Calculated properties

| Formula | Space group | Case | Method | Remark | Result |
|---|---|---|---|---|---|
| (101)-oriented alpha-cristobalite SiO$_2$ with 4.9 Q3 Si-OH surface sites per nm² | - | band of the antisymmetric Si-O stretch of O bonded to two Si and Y (one mode per cell) at the reacting site after the step Y-O-H* + HfCl4 → Y-O-HfCl3* + HCl (earlier: YCp3 binds at O-H and loses Cp as CpH, then H2O replaces the grafted group's Cp with OH, releasing CpH (twice)), lateral cell size 1.6 nm² | r²SCAN+rVV10 | not checked against measurements; one OH had gained or lost an atom beforehand, which the equation doesn't show; the product may have lower forms | IR band intensity per simulation cell (electric field along the surface normal) 1.4 km/mol |
| wurtzite-structure Zn$_{0.67}$Mg$_{0.33}$O with 12.5% cation-site occupancy by scandium and 6.25% charge-compensating metal-site vacancies | - | 0 GPa, Zn$_{23}$Mg$_{16}$Sc$_6$O$_{48}$ quasirandom supercell, single configuration | r²SCAN+rVV10 | - | mean atomic charge of Zn from Bader analysis 1.28 e; mean atomic charge of Mg from Bader analysis 1.74 e; mean atomic charge of Sc from Bader analysis 2.04 e; mean atomic charge of O from Bader analysis -1.45 e |
| Al(Me-amd)Cl$_2$* on mixed Al/Ru-terminated RuAl(110) | - | Me-amd: N,N'-dimethylacetamidinate | rev-vdW-DF2 | this method missed its lab check on binding energies | adsorption Gibbs free energy ΔG$_{ads}$(T, p) at T = 200 °C and p = 10 Pa, harmonic approximation -0.64 eV; adsorption Gibbs free energy ΔG$_{ads}$(T, p) at T = 300 °C and p = 10 Pa, harmonic approximation -0.32 eV; adsorption Gibbs free energy ΔG$_{ads}$(T, p) at T = 400 °C and p = 10 Pa, harmonic approximation 0.00 eV |
| fluorinated rutile SnO2(110), with 4.7 terminal F and 4.7 bridging F per nm² | - | Mo atom (in Cl2MoO2; bonded to 2 O and 2 Cl, and to 2 F of the surface) of reacted MoO2Cl2 (turned into Cl2FMoO2 (with F from the slab, on F and Sn)), coverage 0.78 per nm² | r²SCAN+rVV10 | other products may be lower | Δz above the uppermost heavy atom of the adsorbate-free surface 1.6 angstrom |
| first intermediate in the cleavage of the Si–O bond of the SiO$_2$ cluster model Si(OH)$_3$-OSi(OH)$_2$F by H$_3$PO$_4$ in aqueous solution | - | 3 further explicit waters, etchant at 1 mol/L, associative path; at this point: adduct | ωB97M-V/SMD//B3LYP-D4 | - | Wiberg bond order (WBO) of the silicon–oxygen bond to the leaving group 0.67; IAO partial charge of the central Si 1.90 e; IAO atomic charge on the departing O atom -1.02 e |
| Al-terminated D023-ZrAl$_3$(110) slab with adsorbed atomic H | - | simulation cell of 1.47 nm² in the surface plane | r²SCAN+rVV10//rev-vdW-DF2 | not checked against measurements | average formation energy per adsorbate at a coverage of 0.7 nm⁻², relative to gas-phase H$_2$ -0.32 eV; average formation energy per adsorbate at a coverage of 4.1 nm⁻², relative to gas-phase H$_2$ -0.31 eV; average formation energy per adsorbate at a coverage of 6.1 nm⁻², relative to gas-phase H$_2$ -0.28 eV; average formation energy per adsorbate at a coverage of 8.2 nm⁻², relative to gas-phase H$_2$ -0.25 eV; average formation energy per adsorbate at a coverage of 12.2 nm⁻², relative to gas-phase H$_2$ -0.15 eV; average formation energy per adsorbate at a coverage of 20.4 nm⁻², relative to gas-phase H$_2$ -0.10 eV |
| HfZrO$_4$ | Pc | substitutional Ag on the Hf site, polar orthorhombic phase, Hf and Zr in alternate (001) planes, charge +1, spin 1, about C1 symmetry, nucleus: Hf with 7 O at 2.03 to 2.24 Å, 2.24 Å from the atom with the most spin | r²SCAN on HSE06 geometries | hardly checked against measurements for such a metal; a lower, rearranged state exists; the isotropic part lacks core polarization | isotropic hyperfine coupling constant of ¹⁷⁷Hf -6.51 MHz; dipolar ¹⁷⁷Hf hyperfine coupling constant T (A∥ = a$_{iso}$ + 2T) -0.22 MHz |
| wurtzite AlN | P63mc | Ag on Al's site, charge -1, spin 1/2, about C3v symmetry, nucleus: Ag with 4 N at 2.14 to 2.18 Å, part of the defect, 2.14 Å from the atom with the most spin | HSE06 | transition-metal guests' couplings missed their lab check; the orbital term is left out, and may be large | (A$_∥$ − A$_{iso}$)/2 for ¹⁰⁷Ag -28.4 MHz |
| atomic H adsorbed on Mo(110) precovered with 1.1 PhMe per nm² | - | simulation cell of 1.75 nm² in the surface plane | r²SCAN+rVV10//rev-vdW-DF2 | the same calculation in rev-vdW-DF2 missed its lab check on clean surfaces | formation energy with H$_2$(g) as the reference state -0.82 eV |
| transition state for cleaving the Al-N bond of the Al(OH)$_2$(H$_2$O)-NH$_2$ cluster model of AlN with water in aqueous solution | - | 3 further explicit waters, in pure water, hydrolysis; at this point: Al-N breaks | B3LYP-D4/C-PCM | - | internuclear distance of the scissile Al–N bond to the leaving group 3.055 angstrom; magnitude of the unstable-mode frequency 140 cm-1 |
| zinc-blende GaAs | F$\bar{4}$3m | defect pair of substitutional Be on the Ga site and antisite As on the Ga sublattice, charge 0, spin 1/2, about Cs symmetry, nucleus: As with 3 Ga at 2.48 to 2.49 Å and 1 As at 2.52 Å, 4.13 Å from the atom with the most spin, mean of 2 alike | DD-PBE0 on HSE06 geometries | - | ⁷⁵As NQCC 124 MHz; N↑ − N↓ in the atom's Voronoi cell 0.125 electrons |
| gas-phase reaction Hf(MeCp)2(CH3)2 + SiH3OSiOSiH3 → Hf(Si(CH3)(OSiH3)2)(MeCp)2(CH3) | - | second reactant: a molecular model of a twofold Si, which is a silylene; surface modeled: silica | PW6B95-D3(BJ)//ωB97X-D3(BJ) | not checked against measurements | ΔH$_{rxn}$ at 298 K -175.2 kJ/mol |
| amorphous HfO$_2$ surface at a coverage of 6.7 OH per nm² | - | surface Hf atom (bonded to 6 O, and to Br of the adsorbate; 3.1 Å below the adsorbate-free surface's top heavy atom) beside intact adsorbed SiBr4, at a coverage of 0.84/nm² | r²SCAN on r²SCAN+rVV10 geometries | one small patch, and a learned potential made the glass; at best metastable, as a reacted form is lower | Bader charge on Hf in the ground state 2.64 e; Bader charge on core-ionised Hf, counting the hole's positive charge 2.76 e |
| amorphous Ga-Zn-O with Ga:Zn = 1:1 | - | Ga atom (bonded to 5 O; to 4 O without the defect; 2.67 Å from the defect) at interstitial H (charge +1; as a hydroxyl; nearest metals Ga at 2.4 Å, Zn at 2.4 Å, Ga at 2.7 Å, Ga at 2.7 Å and Zn at 2.9 Å) | LAK on r²SCAN geometries | such values missed their lab check; a learned potential made the glass; includes a lasting rearrangement of the glass | ⁷¹Ga quadrupole coupling C_Q (eQV_zz/h) 20.4 MHz |
| gaseous Ga(hfac) | - | name: (hexafluoroacetylacetonato)gallium | binary-encounter-Bethe (BEB) theory on Hartree-Fock orbitals with an ωB97M-V threshold | this method missed its lab check | maximum total EI cross section 17.5 Å² |
| zinc-blende ZnS | F-43m | N on S's site, net spin 1 μB at charge 0 and 0 μB at charge -1 | HSE06 | one vibration describes it poorly; such barriers missed their lab check, and real ones can be far lower | classical barrier for electron capture at charge state 0 (configuration-coordinate diagram) 0.56 eV |
| bare NiSi(010), in the setting Pnma, whose b is the shortest axis | - | I atom (bonded to Si) of intact adsorbed SiI4, coverage 0.89 per nm² | r²SCAN on r²SCAN+rVV10 geometries | the thin slab distorts; the surface is metastable, as it has a lower form; partly dissociated, with a bond stretched by over 18%; at best metastable, as a reacted form is lower; a charge-transfer final state, so the main line may lie higher | Bader charge on core-ionised I, counting the hole's positive charge 0.03 e; ΔN$_{Bader}$ of the adsorbate (core-hole state minus ground state, overestimates charge transfer) 0.81 |
| bare (10$\bar{1}$0) face of beta-Si$_3$N$_4$ | - | C atom (bonded to 3 H and Si; C-Si 1.83 Å; one of 2 alike) of intact adsorbed SiMe3Cl, at a coverage of 0.76/nm² | HSE06 ΔSCF on r²SCAN+rVV10 geometries | not checked against measurements; at best metastable, as a reacted form is lower | C 1s binding energy minus that of C bonded to 3 H and one Si in Si(CH3)3Cl gas -0.01 eV |
| amorphous Si$_2$N$_2$O with surface densities of 1.7 NH$_2$, 3.4 OH and 3.4 NH per nm² | - | Br atom (bonded to Hf; one of 4 alike) of intact adsorbed HfBr4, at a coverage of 0.85/nm² | r²SCAN on r²SCAN+rVV10 geometries | one small patch, and a learned potential made the glass; the surface is metastable, as it has a lower form | Bader charge on Br in the ground state -0.58 e; Bader charge on core-ionised Br, counting the hole's positive charge 0.12 e; ΔN$_{Bader}$ of the adsorbate (core-hole state minus ground state, overestimates charge transfer) 0.13; spread of the Br 3d5/2 initial-state shifts across like atoms (highest minus lowest) 0.24 eV |
| amorphous In-Ga oxide (In:Ga = 2:1) | - | In atom (bonded to 5 O; to 6 O without the defect; 2.34 Å from the defect) at an O vacancy (charge +2; the missing O was bonded to 3 In; nearest metals In at 2.2 Å, In at 2.3 Å, In at 2.5 Å, In at 3.4 Å and In at 3.4 Å) | LAK on r²SCAN geometries | such values missed their lab check, which had only other elements; a learned potential made the glass | ¹¹⁵In C_Q 79 MHz |
| a-InGaZnO (In:Ga:Zn = 1:1:4) | - | O atom (bonded to 1 In, 1 Ga and 2 Zn; 2.51 Å from the defect) at an O vacancy (charge 0; the missing O was bonded to 2 Ga and 2 Zn; nearest metals Ga at 1.5 Å, Ga at 1.6 Å, Zn at 2.5 Å, Zn at 2.8 Å and Zn at 3.3 Å) | LAK on r²SCAN geometries | such values missed their lab check; a learned potential made the glass; includes a lasting rearrangement of the glass; the sign means little, as η is near 1 | electric quadrupole coupling constant C_Q of the O-17 nucleus 1.80 MHz |
| Ti$_2$AlN | P6$_3$/mmc | vacancy-mediated migration of Ag, substitutional on the Al site, paired with V_Al | RPBE on r²SCAN geometries | the same calculation in r2SCAN missed its lab check; diffusion in real samples may be far faster | activation energy of diffusion with equilibrium vacancies, referenced to bulk Al 3.68 eV |
| CH$_3$CHCHC(CH$_3$)O adsorbate on Al/Cu-terminated η2-CuAl(001) slab (axes b < c < a) | - | - | detailed balance with unit sticking on RPBE//rev-vdW-DF2 | the same calculation in rev-vdW-DF2 missed its lab check on binding energies | log₁₀ of the desorption rate coefficient in s⁻¹ at 200 °C 2.6; log₁₀ of the desorption rate coefficient in s⁻¹ at 300 °C 5.5; log₁₀ of the desorption rate coefficient in s⁻¹ at 400 °C 7.4 |
| 4H-SiC | - | defect pair of substitutional vanadium on the Si site and substitutional Mg on the Si site, 4H polytype, charge -2, spin 1/2, on the quasi-cubic site of Si and the quasi-cubic site of Si, about C1 symmetry, nucleus: Mg with 4 C at 2.08 to 2.11 Å, part of the defect, 3.04 Å from the atom with the most spin | HSE06 | the isotropic part lacks core polarization | isotropic hyperfine constant a(²⁵Mg) 0.98 MHz; anisotropic ²⁵Mg hyperfine coupling constant b (A∥ = a + 2b) 0.26 MHz |
| amorphous Ga-Zn oxide (Ga:Zn = 2:1) | - | O atom (bonded to 3 Ga; 2.73 Å from the defect) at an O vacancy holding one H (charge +1; as H on metal; the missing O was bonded to 3 Ga; nearest metals Ga at 1.7 Å, Ga at 2.1 Å, Ga at 3.0 Å, Ga at 3.0 Å and Zn at 3.1 Å) | r²SCAN | not checked against measurements; a learned potential made the glass; without the cell's charged background, about 0.2 eV higher per unit of positive charge; with the core hole its sign may differ | initial-state chemical shift of the O 1s binding energy from its mean in the defect-free film 0.58 eV; defect-induced initial-state shift in the O 1s binding energy of the same atom -0.10 eV |
| hydroxylated α-Al$_2$O$_3$(0001) with a bridging OH density of 15.3 nm⁻² | - | band of the Al-O stretch of OH bonded to two Al and Ru (one mode per cell) at the reacting site after the step Ru(chd)(CO)3 → Ru(chd)(CO)2* + CO (chd = 1,3-cyclohexadiene), lateral cell size 1.4 nm² | r²SCAN+rVV10 | the product may have lower forms; less sure, as it couples to atoms that were held | share of the assigned vibration in the band 52 % |
| single Mo adatom on Al(111) with Pt in a quarter of its top layer | - | - | r²SCAN+rVV10 | the added element's arrangement is assumed | d$_{min}$(adatom–Al) at the saddle point of the lowest-energy hopping path 2.50 angstrom; h$_{TS}$ of the easiest hop (zero at the clean surface's outermost atom) 1.92 angstrom; magnitude of the adatom's Hirshfeld spin moment at the transition state of the lowest-barrier hop 3.04 Bohr magnetons |
| a single Bi adatom on Ru(0001), with a full layer of H in fcc hollows | - | - | r²SCAN+rVV10 | - | d$_{min}$(adatom–H) at the saddle point of the lowest-energy hopping path 2.31 angstrom; h$_{TS}$ of the easiest hop (zero at the clean surface's outermost atom) 1.31 angstrom; q$_{Bader}$ at the saddle point of the easiest hop 0.46 e; magnitude of the adatom's Hirshfeld spin moment at the transition state of the lowest-barrier hop 0.00 Bohr magnetons |
| the gas-phase protolysis W(CH3)4(OH)2 + H2O → W(CH3)3(OH)3 + CH4 | - | - | ωB97M-V//ωB97X-D3(BJ) | - | Eckart tunnelling correction κ for the highest-energy TS at 100 °C 3.2; Eckart tunnelling correction κ for the highest-energy TS at 200 °C 2; Eckart tunnelling correction κ for the highest-energy TS at 300 °C 1.6; Eckart tunnelling correction κ for the highest-energy TS at 400 °C 1.4 |
| ScAl | Pm$\bar{3}$m | vacancy-mediated migration of Ca, substitutional on the Sc site, paired with V_Sc | r²SCAN | this method missed its lab check; the whole cell distorts, so it may depend on the cell's size; an upper bound | activation energy for diffusion with a frozen-in vacancy concentration 1.65 eV |
| Nb_Hf in the Mo(110)–m-HfO$_2$(010)–Mo(110) capacitor stack | - | 2.4 Å from the outermost electrode layer at interface 1, site with 1 Mo + 5 O nearest neighbours, areal density 9.4×10¹³ cm⁻² | HSE06 | one site in one model; includes another atom's leaving its site; a hybrid's energy for a metal is a doubtful reference; not checked against measurements | formation energy at the electrode's Fermi level (against bcc Nb and hcp Hf) 2.20 eV |
| interstitial Nb in amorphous Ni$_{55}$W$_{45}$ | - | initial guess: largest voids, structure relaxed, mean across sites | r²SCAN | a learned potential made the glass | Bader charge of Nb at its equilibrium site 1.04 e; Nb Bader volume at the local minimum 13.2 Å³; magnetic moment on Nb at its relaxed site 0 Bohr magnetons; separation of the niobium atom from its closest neighbor in the relaxed state 2.45 angstrom |